orthorhombic Sc₂TiO₅ (space group No. 63), temperature: 300, carriers: holes, doping: 19
functional: AMSET in r2SCAN
μp at 300 K from AMSET: 21 cm2/V·s
Seebeck coefficient calculated with AMSET at 300 K and a hole concentration of 10¹⁹ cm⁻³: 368 uV/K
peak thermoelectric power factor (PF) for holes calculated with AMSET at 300 K: 13.2 μW/(cm K²)

hexagonal Ba₃BiN (space group No. 194)
functional: AMSET without the carriers' screening of phonons (r2SCAN's bands fitted to HSE06's, with spin-orbit coupling)
μp at 300 K from AMSET: 86 cm2/V·s
peak thermoelectric power factor (PF) for holes calculated with AMSET at 300 K: 3.6 μW/(cm K²)
Seebeck coefficient calculated with AMSET at 300 K and a hole concentration of 10¹⁹ cm⁻³: 175 uV/K
peak p-type ZT at 300 K with an assumed lattice thermal conductivity: 0.10
μh (AMSET, 300 K, second-best axis): 98 cm2/V·s
inverse hole lifetime due to polar phonons in the impurity-free crystal at 300 K: 76.5 per ps

rhombohedral Y₃Au₃BiSb₃ (space group No. 161), temperature: 300, bands: hse06, carriers: holes, doping: 19
functional: AMSET without the carriers' screening of phonons (r2SCAN's bands fitted to HSE06's, with spin-orbit coupling)
μp at 300 K from AMSET: 47 cm2/V·s
μh (AMSET, 300 K, second-best axis): 41 cm2/V·s
polar optical phonon (POP) fraction of intrinsic hole scattering at 300 K: 90 %
inverse hole lifetime due to polar phonons in the impurity-free crystal at 300 K: 27.2 per ps
AMSET-calculated mobility at 300 K for a hole concentration of 10¹⁹ cm⁻³: 38 cm2/V·s
AMSET-predicted p-type electrical conductivity at a carrier density of 10¹⁹ cm⁻³ and T = 300 K: 61 S/cm

rhombohedral Cs₂NaNi₃RhTe₆ (space group No. 166), temperature: 300, bands: hse06, carriers: holes, doping: 19
functional: AMSET without the carriers' screening of phonons (r2SCAN's bands fitted to HSE06's, without spin-orbit coupling)
μp at 300 K from AMSET: 32 cm2/V·s
μh (AMSET, 300 K, second-best axis): 47 cm2/V·s
polar optical phonon (POP) fraction of intrinsic hole scattering at 300 K: 84 %
inverse hole lifetime due to polar phonons in the impurity-free crystal at 300 K: 56.2 per ps
AMSET-calculated mobility at 300 K for a hole concentration of 10¹⁹ cm⁻³: 25 cm2/V·s
AMSET-predicted p-type electrical conductivity at a carrier density of 10¹⁹ cm⁻³ and T = 300 K: 40 S/cm

InGa5N6 (space group Pmc21), temperature: 300, bands: hse06, carriers: holes, doping: 19
functional: AMSET (r2SCAN's bands fitted to HSE06's, with spin-orbit coupling)
μp at 300 K from AMSET: 57 cm2/V·s
μh (AMSET, 300 K, second-best axis): 60 cm2/V·s
polar optical phonon (POP) fraction of intrinsic hole scattering at 300 K: 73 %
inverse hole lifetime due to polar phonons in the impurity-free crystal at 300 K: 15.2 per ps
AMSET-calculated mobility at 300 K for a hole concentration of 10¹⁹ cm⁻³: 27 cm2/V·s
AMSET-predicted p-type electrical conductivity at a carrier density of 10¹⁹ cm⁻³ and T = 300 K: 43 S/cm

hexagonal BN (space group No. 194), temperature: 300, bands: hse06, carriers: holes, doping: 19
functional: AMSET (r2SCAN's bands fitted to HSE06's, with spin-orbit coupling)
μp at 300 K from AMSET: 187 cm2/V·s
μh (AMSET, 300 K, second-best axis): 261 cm2/V·s
inverse hole lifetime due to polar phonons in the impurity-free crystal at 300 K: 1.4 per ps
AMSET-calculated mobility at 300 K for a hole concentration of 10¹⁹ cm⁻³: 23 cm2/V·s
Seebeck coefficient calculated with AMSET at 300 K and a hole concentration of 10¹⁹ cm⁻³: 547 uV/K
peak thermoelectric power factor (PF) for holes calculated with AMSET at 300 K: 67.1 μW/(cm K²)
measured: hole mobility 20 cm²/(V s) (hexagonal (h-BN))

Te5Se (space group P2/c), temperature: 300, bands: hse06, carriers: holes, doping: 19
functional: AMSET without the carriers' screening of phonons (r2SCAN's bands fitted to HSE06's, with spin-orbit coupling)
μp at 300 K from AMSET: 39 cm2/V·s
μh (AMSET, 300 K, second-best axis): 32 cm2/V·s
polar optical phonon (POP) fraction of intrinsic hole scattering at 300 K: 70 %
inverse hole lifetime due to polar phonons in the impurity-free crystal at 300 K: 42.5 per ps
AMSET-calculated mobility at 300 K for a hole concentration of 10¹⁹ cm⁻³: 29 cm2/V·s
AMSET-predicted p-type electrical conductivity at a carrier density of 10¹⁹ cm⁻³ and T = 300 K: 46 S/cm

cubic NaCaHgBi (space group No. 216), temperature: 300, carriers: holes, doping: 19
functional: AMSET, without screening, in r2SCAN with spin-orbit coupling
μp at 300 K from AMSET: 639 cm2/V·s
Seebeck coefficient calculated with AMSET at 300 K and a hole concentration of 10¹⁹ cm⁻³: 253 uV/K

tetragonal Ag₂CdSiTe₄ (space group No. 121), temperature: 300, bands: hse06, carriers: holes, doping: 19
functional: AMSET without the carriers' screening of phonons (r2SCAN's bands fitted to HSE06's, with spin-orbit coupling)
μp at 300 K from AMSET: 116 cm2/V·s
μh (AMSET, 300 K, second-best axis): 127 cm2/V·s
polar optical phonon (POP) fraction of intrinsic hole scattering at 300 K: 96 %
inverse hole lifetime due to polar phonons in the impurity-free crystal at 300 K: 31.9 per ps
AMSET-calculated mobility at 300 K for a hole concentration of 10¹⁹ cm⁻³: 64 cm2/V·s
AMSET-predicted p-type electrical conductivity at a carrier density of 10¹⁹ cm⁻³ and T = 300 K: 102 S/cm

cubic La₃Cu₃Bi₄ (space group No. 220), temperature: 300, bands: hse06, carriers: holes, doping: 19
functional: AMSET without the carriers' screening of phonons (r2SCAN's bands fitted to HSE06's, with spin-orbit coupling)
μp at 300 K from AMSET: 294 cm2/V·s
μh (AMSET, 300 K, second-best axis): 294 cm2/V·s
polar optical phonon (POP) fraction of intrinsic hole scattering at 300 K: 96 %
inverse hole lifetime due to polar phonons in the impurity-free crystal at 300 K: 11.5 per ps
AMSET-calculated mobility at 300 K for a hole concentration of 10¹⁹ cm⁻³: 204 cm2/V·s
AMSET-predicted p-type electrical conductivity at a carrier density of 10¹⁹ cm⁻³ and T = 300 K: 327 S/cm

Ag2ScInTe4 (space group I-42m), temperature: 300, bands: hse06, carriers: holes, doping: 19
functional: AMSET without the carriers' screening of phonons (r2SCAN's bands fitted to HSE06's, with spin-orbit coupling)
μp at 300 K from AMSET: 23 cm2/V·s
μh (AMSET, 300 K, second-best axis): 31 cm2/V·s
polar optical phonon (POP) fraction of intrinsic hole scattering at 300 K: 90 %
inverse hole lifetime due to polar phonons in the impurity-free crystal at 300 K: 71.8 per ps
AMSET-calculated mobility at 300 K for a hole concentration of 10¹⁹ cm⁻³: 16 cm2/V·s
AMSET-predicted p-type electrical conductivity at a carrier density of 10¹⁹ cm⁻³ and T = 300 K: 25 S/cm

monoclinic AgGaSi₂As₂P₂ (space group No. 5), temperature: 300, carriers: holes, doping: 19
functional: AMSET, without screening, in r2SCAN with spin-orbit coupling
μp at 300 K from AMSET: 234 cm2/V·s
Seebeck coefficient calculated with AMSET at 300 K and a hole concentration of 10¹⁹ cm⁻³: 338 uV/K
peak thermoelectric power factor (PF) for holes calculated with AMSET at 300 K: 39.1 μW/(cm K²)

monoclinic TeSe₂ (space group No. 13), temperature: 300, bands: hse06, carriers: holes, doping: 19
functional: AMSET without the carriers' screening of phonons (r2SCAN's bands fitted to HSE06's, with spin-orbit coupling)
μp at 300 K from AMSET: 64 cm2/V·s
μh (AMSET, 300 K, second-best axis): 56 cm2/V·s
polar optical phonon (POP) fraction of intrinsic hole scattering at 300 K: 89 %
inverse hole lifetime due to polar phonons in the impurity-free crystal at 300 K: 38.6 per ps
AMSET-calculated mobility at 300 K for a hole concentration of 10¹⁹ cm⁻³: 40 cm2/V·s
AMSET-predicted p-type electrical conductivity at a carrier density of 10¹⁹ cm⁻³ and T = 300 K: 64 S/cm

PbTe (space group P63/mmc), temperature: 300, bands: hse06, carriers: holes, doping: 19
functional: AMSET without the carriers' screening of phonons (r2SCAN's bands fitted to HSE06's, with spin-orbit coupling)
μp at 300 K from AMSET: 1360 cm2/V·s
μh (AMSET, 300 K, second-best axis): 1889 cm2/V·s
polar optical phonon (POP) fraction of intrinsic hole scattering at 300 K: 99 %
inverse hole lifetime due to polar phonons in the impurity-free crystal at 300 K: 22.3 per ps
AMSET-calculated mobility at 300 K for a hole concentration of 10¹⁹ cm⁻³: 295 cm2/V·s
AMSET-predicted p-type electrical conductivity at a carrier density of 10¹⁹ cm⁻³ and T = 300 K: 473 S/cm
measured: PbTe (rock salt, Fm-3m): hole mobility 840 cm²/(V s) (300 K)

tetragonal ZrRuOsSi (space group No. 129), temperature: 300, bands: hse06, carriers: holes, doping: 19
functional: AMSET without the carriers' screening of phonons (r2SCAN's bands fitted to HSE06's, with spin-orbit coupling)
μp at 300 K from AMSET: 904 cm2/V·s
μh (AMSET, 300 K, second-best axis): 1072 cm2/V·s
polar optical phonon (POP) fraction of intrinsic hole scattering at 300 K: 93 %
inverse hole lifetime due to polar phonons in the impurity-free crystal at 300 K: 9.7 per ps
AMSET-calculated mobility at 300 K for a hole concentration of 10¹⁹ cm⁻³: 514 cm2/V·s
AMSET-predicted p-type electrical conductivity at a carrier density of 10¹⁹ cm⁻³ and T = 300 K: 823 S/cm

cubic NbCoGe (space group No. 216), temperature: 300, bands: hse06, carriers: holes, doping: 19
functional: AMSET without the carriers' screening of phonons (r2SCAN's bands fitted to HSE06's, with spin-orbit coupling)
μp at 300 K from AMSET: 166 cm2/V·s
μh (AMSET, 300 K, second-best axis): 166 cm2/V·s
polar optical phonon (POP) fraction of intrinsic hole scattering at 300 K: 93 %
inverse hole lifetime due to polar phonons in the impurity-free crystal at 300 K: 13.2 per ps
AMSET-calculated mobility at 300 K for a hole concentration of 10¹⁹ cm⁻³: 102 cm2/V·s
AMSET-predicted p-type electrical conductivity at a carrier density of 10¹⁹ cm⁻³ and T = 300 K: 163 S/cm

cubic ScNiAs (space group No. 216), temperature: 300, bands: hse06, carriers: holes, doping: 19
functional: AMSET without the carriers' screening of phonons (r2SCAN's bands fitted to HSE06's, with spin-orbit coupling)
μp at 300 K from AMSET: 545 cm2/V·s
μh (AMSET, 300 K, second-best axis): 545 cm2/V·s
polar optical phonon (POP) fraction of intrinsic hole scattering at 300 K: 90 %
inverse hole lifetime due to polar phonons in the impurity-free crystal at 300 K: 8.7 per ps
AMSET-calculated mobility at 300 K for a hole concentration of 10¹⁹ cm⁻³: 247 cm2/V·s
AMSET-predicted p-type electrical conductivity at a carrier density of 10¹⁹ cm⁻³ and T = 300 K: 395 S/cm

orthorhombic RbGe₃As₃ (space group No. 62), temperature: 300, bands: hse06, carriers: holes, doping: 19
functional: AMSET without the carriers' screening of phonons (r2SCAN's bands fitted to HSE06's, with spin-orbit coupling)
μp at 300 K from AMSET: 15 cm2/V·s
μh (AMSET, 300 K, second-best axis): 19 cm2/V·s
polar optical phonon (POP) fraction of intrinsic hole scattering at 300 K: 90 %
inverse hole lifetime due to polar phonons in the impurity-free crystal at 300 K: 94.3 per ps
AMSET-calculated mobility at 300 K for a hole concentration of 10¹⁹ cm⁻³: 11 cm2/V·s
AMSET-predicted p-type electrical conductivity at a carrier density of 10¹⁹ cm⁻³ and T = 300 K: 18 S/cm

Te2Se (space group P21212), temperature: 300, bands: hse06, carriers: holes, doping: 19
functional: AMSET without the carriers' screening of phonons (r2SCAN's bands fitted to HSE06's, with spin-orbit coupling)
μp at 300 K from AMSET: 16 cm2/V·s
μh (AMSET, 300 K, second-best axis): 16 cm2/V·s
polar optical phonon (POP) fraction of intrinsic hole scattering at 300 K: 86 %
inverse hole lifetime due to polar phonons in the impurity-free crystal at 300 K: 98.4 per ps
AMSET-calculated mobility at 300 K for a hole concentration of 10¹⁹ cm⁻³: 13 cm2/V·s
AMSET-predicted p-type electrical conductivity at a carrier density of 10¹⁹ cm⁻³ and T = 300 K: 21 S/cm

orthorhombic CdAs₂ (space group No. 33), temperature: 300, bands: hse06, carriers: holes, doping: 19
functional: AMSET without the carriers' screening of phonons (r2SCAN's bands fitted to HSE06's, with spin-orbit coupling)
μp at 300 K from AMSET: 76 cm2/V·s
μh (AMSET, 300 K, second-best axis): 74 cm2/V·s
polar optical phonon (POP) fraction of intrinsic hole scattering at 300 K: 90 %
inverse hole lifetime due to polar phonons in the impurity-free crystal at 300 K: 30.8 per ps
AMSET-calculated mobility at 300 K for a hole concentration of 10¹⁹ cm⁻³: 49 cm2/V·s
AMSET-predicted p-type electrical conductivity at a carrier density of 10¹⁹ cm⁻³ and T = 300 K: 78 S/cm
measured: CdAs2 (I4122): hole mobility 100 cm²/(V s) (300 K)